First-principles data

At the r2SCAN meta-GGA level, a (111)-oriented surface of In2 Mn1 Ni1 O6 [P2_1/c, No. 14] shows an ionization energy of 5.89 eV.